DFT results

Task: estimate the DFT-r2SCAN result for substitutional K on the Ga site in zinc-blende gallium(III) arsenide [F-43m].
Answer: distance from the K atom to its nearest neighbour, As (charge 0) 2.84 Å, displacement of the K atom from the lattice site (charge 0) 1.35 Å, distance from the K atom to its nearest neighbour, As (charge -1) 2.78 Å, displacement of the K atom from the lattice site (charge -1) 1.21 Å, distance from the K atom to its nearest neighbour, As (charge -2) 2.81 Å and displacement of the K atom from the lattice site (charge -2) 1.09 Å